First-principles data

formula  symmetry  case  functional  remark  result
tetragonal HfSiO₄  I4₁/amd  germanium-on-hafnium substitution, Δμ_i = 0 for all elements, relative to the elemental phases  rev-vdW-DF2 with HSE06 band edges  not checked against measurements  formation energy with the Fermi level at midgap 8.36 eV; lowest-formation-energy charge state at midgap 0.00 e
the reaction Si2* → 2 Si* on Si-terminated CoSi2(111)  -  -  harmonic transition-state theory on optB88-vdW//rev-vdW-DF2  the same calculation in rev-vdW-DF2 missed its lab check on barriers  log10 k_fwd (s⁻¹) at 200 °C 10.3; log10 k_fwd (s⁻¹) at 300 °C 10.7; log10 k_fwd (s⁻¹) at 400 °C 11.0; log10 of the reverse rate coefficient in s⁻¹ per surface site at 300 °C, for unit coverages of the reacting species 7.2